Simulation summary

| Compound | Space group | Method | Lowest optical phonon at the zone centre (negative if imaginary) [cm⁻¹] |
|---|---|---|---|
| Rh3NbGe2 | P4/mmm, No. 123 | r2SCAN | 74.61 |